DFT results

When the reaction [C5H7O2]* + Mo(NMe2)4 → NMe2* + [C5H7O2]Mo(NMe2)3* (Mo(NMe2)4 = tetrakis(dimethylamido)molybdenum) at a full inhibitor layer of acetylacetone (enol) (bound by Hacac → C5H7O2* + ½ H2; 3.4 per nm²) on clean (100) surface of TiN (at a gas pressure of 10 Pa, in a 1.78 nm² simulation cell) is calculated with transition-state theory on r²SCAN+rVV10 (remark: not checked against measurements; a structure isn't fully relaxed; from a constrained structure, not a true saddle; its electronic state is in doubt; with estimated vibrations), the log10 of the prefactor of the reaction from the adsorbed state in s⁻¹ (250 °C) is 8.0 and the log10 of the rate constant of the reaction from the adsorbed state in s⁻¹ (250 °C) is -30.2.

We ran r2SCAN on the fcc rhodium (111) junction containing 12.4 nitrogen atoms per square nanometre at the interface (layers from bottom to top, close-packed rows in parallel, the two leads related by a twin) (remark: an idealized interface) and found that its net Bader charge per area of the N is -10.0 e/nm².